Computed values

crystal  symmetry  case  functional  remark  result
gas-phase reaction Hf(vinyl)(NMe2)3 → HfH(NMe2)3 + C2H2  -  -  CCSD(T)//PBE0-D3(BJ)  not checked against measurements  reaction enthalpy at 298 K 176.0 kJ/mol
gaseous V(NMe2)4  -  name: tetrakis(dimethylamido)vanadium  binary-encounter-Bethe (BEB) theory on Hartree-Fock orbitals with an ωB97M-V threshold  not checked against measurements; Hartree-Fock's electronic state may differ from DFT's  total electron-impact ionization cross section at 8 eV 0.279 Å²; total electron-impact ionization cross section at 10 eV 1.00 Å²; total electron-impact ionization cross section at 12 eV 2.17 Å²; total electron-impact ionization cross section at 15 eV 4.79 Å²; total electron-impact ionization cross section at 20 eV 11.8 Å²; total electron-impact ionization cross section at 30 eV 22.7 Å²
Nb in place of Ta at the 180° domain wall on (11-20) in R3c LiTaO3  -  the Y wall, charge 0, defect at (0, 0, 0) of the non-polar parent's rhombohedral cell, one defect per 81 Å² of wall  HSE06 on r2SCAN+rVV10 geometries  not checked against measurements  barrier for the wall to step through the defect (easier direction) 0.115 eV; barrier for the wall to step through the defect (harder direction) 0.115 eV; highest overall climb for the wall to pass the defect (easier direction) 0.148 eV; highest overall climb for the wall to pass the defect (harder direction) 0.148 eV; barrier for the same area of wall without the defect 0.099 eV
tetragonal (P42/nmc) Hf0.5Zr0.5O2 with Bi on 18.8% of the cation sites and compensating vacancies on 4.69% of the O sites  -  stress-free, one quasi-random Hf13Zr13Bi6O61 cell  DFT-LDA  not checked against measurements; the tetragonal cell is distorted, and is tetragonal only on average  shortest edge of the pseudocubic cell 5.117 Å; middle edge of the pseudocubic cell 5.124 Å; longest edge of the pseudocubic cell 5.137 Å
amorphous InGaZnO4 (cooled at 270 K/ps)  -  O atom (bonded to 1 In and 2 Ga; 2.93 Å from the defect) at an O vacancy holding two H (charge 0; as two H on metals; the missing O was bonded to 3 Zn; nearest metals Zn at 1.6 Å, Zn at 2.1 Å, Zn at 2.3 Å, Zn at 3.1 Å and In at 3.7 Å)  r2SCAN meta-GGA  such values missed their lab check; a learned potential made the glass  quadrupole coupling C_Q of ¹⁷O 4.67 MHz; field-gradient asymmetry η 0.52
Rb$_2$SbBr$_6$  Fm$\bar{3}$m  r2SCAN-optimized geometry  r2SCAN + Boltzmann transport with a constant mean free path  not checked against measurements; without dispersion, so weakly bound layers or chains may lie too far apart  transverse orbital magnetoresistance Δρ/ρ (averaged over three axes, with field times mean free path at 100 T nm) 0.23 %; transverse orbital magnetoresistance Δρ/ρ (averaged over three axes, with field times mean free path at 1000 T nm) 15 %; longitudinal orbital magnetoresistance Δρ/ρ (averaged over three axes, with field times mean free path at 100 T nm) 0.40 %; longitudinal orbital magnetoresistance Δρ/ρ (averaged over three axes, with field times mean free path at 1000 T nm) 19 %
HgCa$_2$  Pnma  r2SCAN cell and atomic positions, with c > a > b  HSE06 + Boltzmann transport with a constant mean free path  the same calculation in r2SCAN missed its lab check; so anisotropic that a polycrystal's value can lie far from the mean  ordinary weak-field Hall coefficient at 295 K (negative if electron-like) (field along a) -6.81 ×10⁻¹⁰ m³/C; ordinary weak-field Hall coefficient at 295 K (negative if electron-like) (field along b) -7.75 ×10⁻¹⁰ m³/C; ordinary weak-field Hall coefficient at 295 K (negative if electron-like) (field along c) -6.61 ×10⁻¹⁰ m³/C; ordinary weak-field Hall coefficient at 295 K (negative if electron-like) (averaged over directions) -7.06 ×10⁻¹⁰ m³/C
initially bare monoclinic ZrO2(-111), after adsorbing 5.3 HBr per nm²  -  1.33 nm² cell  r2SCAN+rVV10  a rebuilt layer, which a real surface needn't reach; from a provisional projection  mean ICOHP of the intact back bonds to O before the modification (surface Zr bonded to 1 Br of the added atoms) -4.10 eV; mean ICOHP of the intact back bonds to O after the modification (surface Zr bonded to 1 Br of the added atoms) -4.12 eV
Zn–Tc pair (neutral atoms, isolated)  -  zinc projectile, technetium target at rest, energies in the laboratory system, classical scattering by the repulsive branch of the lowest state identified  scalar-relativistic r2SCAN  not checked against measurements  nuclear stopping cross section (at 167 eV) 330 eV Å²; nuclear stopping cross section (at 500 eV) 615 eV Å²; nuclear stopping cross section (at 1668 eV) 1130 eV Å²; nuclear stopping cross section (at 5003 eV) 1850 eV Å²
dried amorphous SiO2, with strained, exposed Si and 1.4 free OH per nm²  -  Cl atom (bonded to Mo, and to Si of the surface) of intact adsorbed MoOCl4, coverage 0.69 per nm²  PBEsol ΔSCF on r2SCAN+rVV10 geometries  not checked against measurements; one small patch, and a learned potential made the glass; the surface is metastable, as it has a lower form; at best metastable, as a reacted form is lower  core-level Cl 2p3/2 binding-energy shift (relative to Cl bonded to Mo in gaseous MoOCl4) 0.40 eV
TiO$_2$/GeO$_2$ superlattice (rutile phase, (001) stacking)  -  P21/c phase, 2/1 cation-layer periodicity, no external stress  DD-PBE0 on r2SCAN+rVV10 geometries  not checked against measurements  theoretical band gap 2.77 eV
clean (110) facet of Mo  -  reaction [C6H5N]H* + Mo(NMe2)4 → [C6H5N]Mo(NMe2)3* + HNMe2 (Mo(NMe2)4 = tetrakis(dimethylamido)molybdenum) at a full inhibitor layer of aniline (bound by aniline → C6H6N* + ½ H2; 2.6 per nm²), less one molecule per cell,, supercell area of 1.54 nm²  rev-vdW-DF2//r2SCAN+rVV10  not checked against measurements; an unconfirmed saddle  transition-state energy (relative to the separated reactants) -0.53 eV